AgBiAsI (space group Pm), P = 1.5 GPa by PET-OMat-S (machine-learned potential) => volume 28 Å³/atom